r²SCAN run on IrSc₂ (Pnma) finished: average imaginary part of the interband relative permittivity (800–2500 nm) = 29
r2SCAN+U+rVV10 run on Cl₆CsMn₂Tl (C2/c) finished: net magnetic moment μ = 0.00 μ_B/atom
r²SCAN run on Al₈Fe₄La (I4/mmm) finished: d ln μ/d ln V of the magnetic moment μ = 1.39, bulk modulus (K) = 106 GPa
r²SCAN run on Al₆Y (P4/nbm) finished: density of electronic states at ε_F = 0.19 per eV per atom
r²SCAN run on In₆Pd₄Y (I4̄2m) finished: shortest Pd–In bond length = 2.64 Å, shortest Y–Pd bond length = 3.22 Å
r2SCAN+rVV10 run on KAg3Te2 (C2/m) (remark: elastically unstable) finished: calculated density = 6.32 g/cc
r²SCAN run on Y3As2Se (P-3m1) finished: principal EFG component V_zz at the As site = 1.18 ×10²¹ V/m², As quadrupolar asymmetry parameter η_Q = 0.00, As quadrupolar coupling magnitude = 8.89 MHz, frequency of the uppermost As NQR line = 4.45 MHz, principal EFG component V_zz at the Se site = -1.44 ×10²¹ V/m², Se quadrupolar asymmetry parameter η_Q = 0.00
r²SCAN run on Ca₃Ni₆Sb₅ (Pmmn) finished: DOS(E_F) (with SOC) = 0.59 per eV per atom